DFT results

formula  symmetry  case  method  remark  surface formation energy [J/m2]  lab value
Sr4Ta3VO12  P4/mnc  (001) facet  DFT-r2SCAN  -  1.23  -
HfZrCu  P4/nmm  (203) surface  DFT-r2SCAN  -  2.07  -
BeWN2  P6_3mc  (0001) facet  DFT-r2SCAN  may be polar  2.38  -
Li2Rh3Si5  Ibam  (100) surface  DFT-r2SCAN  -  1.28  -
Ba4PdAs2  I-42d  (103) surface  r2SCAN+rVV10  may be polar  0.72  -
YGe3  Cmcm  (041) facet  DFT (LDA)  -  1.09  -
Li2Ca2Cu3Zn12  R-3m  (10-11) surface  DFT-r2SCAN  -  1.11  -
Ti5Sb3  P63/mcm  (0001) surface  DFT-r2SCAN  -  1.02  -
half-Heusler TaCoSn  -  (210) facet, treated as non-magnetic  DFT-r2SCAN  -  2.61  -
GaSn2Br5  I4/mcm  (211) facet  r2SCAN+rVV10  -  0.23  -
TlBa2NbO6  R-3  (11-20) facet  DFT-r2SCAN  -  1.02  -
Ba2WO5  P4mm  (111) facet  DFT-r2SCAN  -  0.45  -
TaW  P4/nmm  (001) facet  DFT-r2SCAN  -  3.45  -
KMg2ScSe2S2  P-3m1  (01-12) facet  DFT-r2SCAN  -  0.49  -
Cu2Ta4O11  C2/c  (110) facet  r2SCAN+U  -  1.20  -
Li7MgCu4Ge3Si  P-43m  (221) facet  r2SCAN+rVV10  -  1.22  -
Rb2HgZn2GeTe6  P2_1  (100) facet  r2SCAN+rVV10  -  0.13  -
4H-Ge  -  (11-22) facet  DFT-r2SCAN  may be polar  1.19  Ge (Fd-3m): surface energy = 1.06 J/m² ({111} implied)
Sn3SbTe2  Immm  (105) facet  r2SCAN+rVV10  -  0.38  -
Sc2HfTiN4  R-3m  (01-18) facet  DFT-PBEsol  -  1.49  -
ScSbTe3  Fddd  (010) facet  DFT-r2SCAN  -  0.24  -
LiBi3S5  C2/m  (10-1) facet  r2SCAN+rVV10  may be polar  0.54  -
BaBe8As2P4  Immm  (001) surface  r2SCAN+rVV10  -  0.82  -
ScNb4B6P2  P-6m2  (0001) facet  DFT-r2SCAN  -  2.47  -